At the PBE level, byströmite (magnesium antimonate) (-1.5% biaxial strain in the (001) plane) shows a strain energy per atom of 5.293 meV atom⁻¹ and an average in-plane stress (tensile positive) of -4.651 GPa.